ScBN2 in P3m1 by PET-OMAD-S (machine-learned potential) → E$_{form}$ -0.84 eV atom⁻¹
hafnium zirconate in C2/m by GGA-PBEsol → mean atomic volume 14.1 A^3/atom
TlScZr$_{2}$O$_{6}$ in Amm2 by MACE-MPA-0 (machine-learned potential) → G$_{H}$ 16.67 GPa, Young's modulus (Voigt–Reuss–Hill average) 43.84 GPa
Ag5CuSn2 in Pmm2 by DFT-LDA → electronic density of states near the Fermi level (within about 0.2 eV) 0.293 states/eV per atom
Ge$_{3}$SnO$_{8}$ in C2/m by r²SCAN → calculated electronic band gap 1.94 eV
MgSiSb$_{2}$ in R-3m by GGA-PBEsol → E$_{form}$ 0.03 eV atom⁻¹
Pt2CoNiAl4 in P4/mmm by GGA-PBEsol → mean atomic volume 13.0 A^3/atom
antifluorite potassium chlorostannate by GGA-PBEsol → E$_{form}$ -1.54 eV atom⁻¹; vs measured: formation enthalpy -1477 kJ/mol (298 K)
AlGaAs$_{2}$ in Pm by GGA-PBEsol → mean atomic volume 22.8 A^3/atom
ScBi$_{2}$SbS$_{6}$ in R3m by PBE+D3(BJ) → calculated density 5.418 g/cm³, average nearest-neighbor distance ⟨d$_{NN}$⟩ 2.680 Å, lattice parameter a 3.889 Å, unit-cell edge length c 54.54 Å, average S-site bond length (first coordination sphere) 2.766 Å
YSc$_{4}$N$_{5}$ in Immm, (100) plane strained biaxially by -1% by GGA-PBE → longest Sc–X distance (X = first-shell neighbor) 2.330 Å, out-of-plane strain ε$_{⊥}$ for the (100) orientation 0.471 %
SnGeTe$_{2}$ in Cm, (001) plane strained biaxially by +2.25% by GW (G₀W₀@PBE) (remark: doubtful: the step to a band edge, which was taken from another method's bands, may not hold here) → calculated electronic band gap 0.27 eV
titanium in Fm-3m by TPSS (remark: doubtful: it includes the strain energy of another functional's geometry) → energy relative to hcp 57.88 meV/atom
silicon(IV) oxide in Cc, [010] axis strained by -3.6%, remaining dimensions unchanged by r²SCAN → E$_{strain}$ 4.933 meV/atom, uniaxial tensile stress (negative in compression) -2.539 GPa
CrFe2 in Fmmm, +1% biaxial strain in the (001) plane by GGA-PBEsol → lattice parameter a 2.888 Å, unit-cell parameter b 3.907 Å, unit-cell edge length c 11.68 Å, calculated density 8.248 g/cm³, average nearest-neighbor distance ⟨d$_{NN}$⟩ 2.420 Å, shortest Cr nearest-neighbour distance 2.420 Å
V$_{2}$TaNbSe$_{8}$ in C2/m by r²SCAN (remark: doubtful: it includes the strain energy of another functional's geometry) → E$_{form}$ -0.68 eV atom⁻¹
Sr2TiTaO6 in P4/mmm by GGA-PBE → electronic density of states near the Fermi level (within about 0.2 eV) 0.209 states/eV per atom
PdFe3 in R-3m by GGA-PBEsol → calculated density 9.138 g/cm³, average nearest-neighbor distance ⟨d$_{NN}$⟩ 2.496 Å, lattice parameter a 2.667 Å, unit-cell edge length c 24.25 Å, average nearest-neighbor distance at the 12-coordinate Fe site 2.589 Å
cupric selenide in P4$_{2}$/mmc by GGA-PBEsol → calculated density 5.764 g/cm³, average nearest-neighbor distance ⟨d$_{NN}$⟩ 2.392 Å, lattice parameter a 3.630 Å, unit-cell edge length c 6.230 Å, average nearest-neighbor distance at the 4-coordinate Se site 2.392 Å; vs measured: CuSe (klockmannite, P63/mmc): density 5.99 g/cm³ (natural mineral)
Sr2AsH in P4/mmm by GGA-PBEsol (remark: doubtful) → electronic density of states near the Fermi level (within about 0.2 eV) 0.046 states/eV per atom
WMoS$_{4}$ in P-3m1, (0001) in-plane biaxial strain of -3%, no out-of-plane cell relaxation by GLLB-SC → calculated smallest direct gap 2.237 eV; vs measured: unstrained Mo0.5W0.5S2 (alloy, P63/mmc): smallest direct gap 1.86 eV (300 K, A exciton transition energy, exciton binding not added)
2H-BaMnO3 in P63/mmc, no spin by WC (remark: doubtful: it includes the strain energy of another functional's geometry) → E − E$_{FM}$ (FM-initialized reference) 495.6 meV per Mn atom
TaNb3V2N6 in P3m1, +0.75% biaxial strain in the (0001) plane by SCAN → electronic density of states near the Fermi level (within about 0.4 eV) 0.153 states/eV per atom
Pr3RuNi in P63/m by GGA-PBE → E$_{form}$ -0.13 eV atom⁻¹
TlGaSeTe in Fmmm by MACE-MPA-0 (machine-learned potential) → E$_{form}$ -0.48 eV atom⁻¹
TiMoN$_{2}$ in P-3m1, (0001) plane strained biaxially by +0.5% by DFT-LDA → mean atomic volume 9.5 A^3/atom
EuAgAs in P6$_{3}$/mmc by HSE → calculated electronic band gap 0.00 eV
AlSb, sheet by DFT-LDA → ionization potential 5.21 eV
BaSrZrTiO6 in P42/mmc by GGA-PBEsol → mean atomic volume 13.2 A^3/atom
VSe2, sheet, -1.5% uniaxial strain along a shortest lattice vector by GGA-PBEsol (remark: doubtful) → net magnetization 0.19 μB per atom
elpasolite caesium silver antimony chloride by LAK → electron effective mass m* 0.38 m_0
LaNbSe4 in P-4m2 by GGA-PBEsol → E$_{form}$ -0.94 eV atom⁻¹